Calculated properties

1. LaPtGa3 [I4mm]: r²SCAN cell volume per atom 20 Å^3/atom
2. RbCsTe [No. 216]: PBEsol CBM effective mass 0.31 m0
3. SnCaBa2Se3S [No. 6]: HSE06 calculated E_gap 2.2 eV
4. TiPd [P4/mmm]: LDA N(E) within ~0.4 eV of EF 1.299 states/eV per atom